DFT results

Compound	Space group	Functional	Result
MgMn6Ge6	Cmmm	DFT (r2SCAN)	atomic volume 15 Å3/atom
Rb2PaWO6	Fm-3m	hybrid DFT (HSE06)	calculated smallest direct gap 1.35 eV; density 7.71 g/cm3
Tb2MgGe2	P4/mbm	DFT (PBE)	density 7.12 g/cm3; decomposition energy ΔEd (compound minus competing phases) -26 meV per atom; DOS at EF 0.32 per eV per atom
KNa2VO4	Pmn21	DFT (r2SCAN)	formation energy -2.4 eV atom⁻¹